First-principles data

Mg3Y3Rh2Zn (space group P-62m), (10-10) slab, 12.8 Å thick layer
functional: WC
remark: doubtful
mean density of states in a window of roughly ±0.2 eV centred on EF: 0.760 states/eV per atom

Mo2SSe2Te (space group Pmn21), neutral missing Te atom, 24-atom supercell
functional: DD-RSH-CAM
calculated maximum bandgap in the neighbourhood of the Fermi energy: 0.646 eV
calculated highest occupied to lowest unoccupied eigenvalue gap: 0.646 eV

VPd5 (space group Cmmm), (010) slab, 11.4 Å thick layer
functional: r2SCAN+rVV10
workfunction: 4.82 eV

TbNi2B2C (space group I4/mmm), (100) slab, 5.2 Å thick layer
functional: HSE06
magnetic moment: 1.04 μ_B/atom

Pt3Ni4 (space group Immm), (010) slab, 3.6 Å thick layer
functional: r2SCAN
workfunction: 5.09 eV

Sr2Ca6Ir (space group Fm-3m), (111) surface, 13.0 Å film
functional: r2SCAN+SOC
remark: doubtful
mean density of states in a window of roughly ±0.2 eV centred on EF: 0.844 states/eV per atom

CdZn2Se2Te (space group P3m1), (11-20) surface, 4.2 Å film
functional: r2SCAN+rVV10
conduction band minimum below the vacuum level: 3.28 eV

SmNi2Si2 (space group I4/mmm), (100) slab, 4.0 Å thick layer
functional: PBEsol
magnetic moment: 1.18 μ_B/atom

TiPdNiAu (space group I-4m2)
functional: EAM (force field)
lowest q = 0 optical phonon frequency ν_opt (minus sign if imaginary): 118.6 cm-1

Pt2Si (diplatinum silicide) (space group P31m), Au substitutional on Pt (11-fold site), 1/18 substitution
functional: r2SCAN
mean density of states in a window of roughly ±0.4 eV centred on EF: 0.130 states/eV per atom

Ni3Si (space group Pm-3m), Pd substituting for Si, 1 in 8
functional: r2SCAN
remark: doubtful: two programs disagree under PBEsol
net spin magnetic moment per cell: 3.947 μ_B

HfTi2SiO8 (space group P2), Se substitutional on O (next to 1 Si), 1/16 substitution
functional: LDA
calculated maximum bandgap in the neighbourhood of the Fermi energy: 1.758 eV
calculated highest occupied to lowest unoccupied eigenvalue gap: 1.758 eV